Calculated properties

formula  space group  theory  result
monoclinic Y₈IrAg₂  C2/m  r²SCAN  volume 27.2 Å³ per atom
cubic Ba₂GdPuO₆  Fm3̄m  r2SCAN+U  mean Bader charge (Ba) 1.60 e; mean Bader charge (Gd) 2.11 e; mean Bader charge (Pu) 2.57 e; mean Bader charge (O) -1.31 e
tetragonal BaCd₂F₇  I4/mmm  r²SCAN  mean Bader basin volume (Ba) 20.8 Å³; mean Bader basin volume (Cd) 13.5 Å³; mean Bader basin volume (F) 12.7 Å³
Ba2Au6InAl  C2/m  r²SCAN  electrons per atom (filled shells, Ba 5p) 6.0; band centre from the Fermi level (filled shells, Ba 5p) -14.16 eV; electrons per atom (filled shells, Au 5d) 9.7; band centre from the Fermi level (filled shells, Au 5d) -4.62 eV; electrons per atom (filled shells, In 5s) 1.4; band centre from the Fermi level (filled shells, In 5s) -6.12 eV